Calculated properties

PBE+D3(BJ) gives Se5Te in C2, #5 a cell parameter a of 12.68 Å, a unit-cell edge length b of 4.085 Å, a length of lattice vector c of 7.144 Å, a density ρ of 5.641 g/cc, a ⟨d_NN⟩ of 2.491 Å and a cell angle beta (conventional cell) of 123.7 deg.
DFT (PBEsol) gives HfNbTi2Si4 in Pmmm a density of electronic states g(E) within roughly 0.2 eV on either side of the Fermi level of 0.569 states/eV per atom.
DFT (PBEsol) gives ordered Hf0.5Zr0.25Ti0.25O2 in C222, #21 (+1.2% biaxial strain in the (001) plane) a distance from Zr to its farthest first-shell neighbor of 2.105 Å and a strain perpendicular to the (001) plane of -1.470 %.
DFT (PBE) gives ordered Hg0.5Zn0.5S0.5Se0.5 in R3m, #160 (-2.4% uniaxial strain along [0001]) a volume of 24.9 Å3/atom.